Computed values

We ran DFT-r2SCAN on Sc₂SbAs [R3̄m] (remark: the crystal is unstable) and found that its exothermicity of the H₂ uptake reaction is 0.16 eV per molecule. We ran DFT-r2SCAN on Nb5MoSb2 [P42/mcm] (remark: the crystal is unstable) and found that its exothermicity of the H₂ uptake reaction is 0.48 eV per molecule.